Q: What does hybrid DFT (HSE06) give for Ca$_2$Pd$_6$Ge$_3$(10-10) surface (space group P-62m) (slab thickness = 18.9 Å)?
A: The work function Φ is 3.66 eV.

Task: estimate the rev-vdW-DF2 result for a neutral Ru-on-Sn antisite in ZrRu2Sn (space group Fm-3m) (32-atom cell) (remark: doubtful: the average over energy may be far from the value at the Fermi level itself, and can even change the other way).
Answer: density of states N(E) averaged over approximately E$_F$ ± 0.4 eV 0.420 states/eV per atom

Q: What does DFT (r2SCAN) give for a neutral strontium-on-iodine antisite in KSrBrI$_2$ (space group Cmcm) (30-atom cell, chemical potentials of the pure elements)?
A: The E$_{form}$ is 5.36 eV.

Task: estimate the DFT (r2SCAN) result for LaPt$_2$Zn$_4$ (space group P4$_2$/mnm).
Answer: cell volume per atom 17.6 Å³ per atom

Task: estimate the DFT-LDA result for PtNiAgAl$_3$(11-20) surface (space group P3m1) (slab thickness = 8.6 Å).
Answer: work function Φ 4.60 eV

Task: estimate the DFT (PBEsol) result for the (101) surface of Co5InAl4 (space group P4/mmm) (11.1 Å film).
Answer: work function Φ 4.04 eV

Q: What does DFT (r2SCAN) give for Ca2Pt4ZnSn3 (space group P-4m2)?
A: The density of states N(E) averaged over approximately E$_F$ ± 0.4 eV is 0.485 states/eV per atom.

Q: What does DFT (r2SCAN) give for α-vanadium pentoxide(100) surface (space group Pmmn) (slab thickness = 7.1 Å)?
A: The E$_{vac}$ − E$_{VBM}$ is 8.00 eV.

Task: estimate the LDA (VWN) result for BaSrCaRuO$_6$ (space group F-43m) (remark: not the ground state).
Answer: computed energy band gap 0.00 eV

Q: What does sX-LDA give for a neutral tin-site vacancy in PbSnS$_2$ (space group P-1) (supercell of 32 atoms) (remark: doubtful: the cells may differ in a second way, such as a distortion that only some of them made, so their differences needn't come from the stated change)?
A: The computed width of the largest electronic gap close to E$_F$ is 0.424 eV and the computed gap between the highest occupied and lowest unoccupied levels is 0.424 eV.
In experiments on undoped PbSnS2 (Pnma), the optical gap is 1.05 eV.

Task: estimate the hybrid DFT (HSE06) result for an isolated sheet of Cu$_2$CrS$_4$ (space group P-42m) (number of layers: 1) (remark: doubtful: the run may have ended in a false, metastable or unconverged electronic or spin state).
Answer: electron affinity (EA) 4.76 eV

Task: estimate the DFT (PBEsol) result for O substituting for P (site 5 of 5) in Ga2Al3P5 (space group Cm) (1 in 15) (remark: doubtful: the moment doesn't fit the electron count, so bands are partly filled on this k-mesh).
Answer: net μ$_{spin}$ per cell 0.875 μB and largest atomic spin magnetic moment 0.151 μB

Task: estimate the DFT (r2SCAN) result for MnFeB$_3$(001) surface (space group Cmcm) (slab thickness = 8.8 Å).
Answer: surface energy γ 2.58 J/m²

Q: What does DFT (r2SCAN) give for Zr$_3$VCo$_2$ (space group Fmm2)?
A: The calculated density is 7.339 g/cc, the nearest-neighbor distance averaged over all atoms is 2.627 Å, the a-axis length is 5.292 Å, the unit cell dimension b is 8.639 Å, the lattice parameter c is 8.758 Å and the avg. distance from V to its 15 NNs is 3.056 Å.

Task: estimate the DFT (r2SCAN) result for a thin (110)-oriented layer of AuAg$_4$ (slab thickness ca. 9 Å, Miller indices {210} in the underlying cubic lattice, Cu substitution at the outermost Ag positions).
Answer: work function Φ 4.35 eV

Q: What does DFT (r2SCAN) give for CuGe2P3 (space group Imm2)?
A: The a-axis length is 3.784 Å, the unit cell dimension b is 11.31 Å and the lattice parameter c is 5.366 Å.

Q: What does DFT (PBEsol) give for Fe$_7$GaAl$_4$(10-10) surface (space group P-3m1) (slab thickness = 7.0 Å) (remark: doubtful: the cells may differ in a second way, such as a distortion that only some of them made, so their differences needn't come from the stated change)?
A: The density of states N(E) averaged over approximately E$_F$ ± 0.2 eV is 0.798 states/eV per atom, the spin polarization near E$_F$ is -41.66 % and the largest atomic spin magnetic moment is 2.525 μB.

Q: What does DFT (PBEsol) give for a neutral platinum-site vacancy (site 2 of 4) in Ta$_2$Pt$_9$In (space group P4/mmm) (supercell of 24 atoms)?
A: The density of states N(E) averaged over approximately E$_F$ ± 0.4 eV is 0.556 states/eV per atom.

Task: estimate the OFR2 result for a neutral H interstitial in TiTaNb6 (space group Amm2) (32-atom cell, from the pure elements) (remark: doubtful: it includes the strain energy of another functional's geometry).
Answer: E$_{form}$ -0.56 eV

Task: estimate the DFT (r2SCAN) result for a neutral iodine-site vacancy (site 3 of 3) in ordered Rb$_{0.8}$K$_{0.2}$I (space group Immm) (30-atom cell, chemical potentials of the pure elements).
Answer: E$_{form}$ 4.01 eV

Task: estimate the DFT (r2SCAN) result for magnesium on the cobalt site (site 2 of 2) in FeCo$_2$NiSe$_6$ (space group R3) (1 of 6 replaced) (remark: doubtful).
Answer: substitutional energy -2.25 eV

Task: estimate the HISS result for Se substituting for B (6-fold site) in Ru2B3 (space group P63/mmc) (1 in 24).
Answer: density of states N(E) averaged over approximately E$_F$ ± 0.4 eV 0.124 states/eV per atom

Task: estimate the r²SCAN+D3(BJ)-ATM result for the (001) surface of Nb6Mo5Ru (space group Immm) (20.3 Å film).
Answer: surface energy γ 3.14 J/m²

Task: estimate the PET-OMAD-S (machine-learned potential) result for BaMg$_2$Au (space group R3m).
Answer: second-order elastic constant C$_{44}$ 10.46 GPa, ν$_H$ 0.331, longitudinal acoustic velocity (polycrystalline average) 2.848 km/s, polycrystalline transverse sound velocity 1.431 km/s and Debye temperature derived from elastic moduli 155.5 K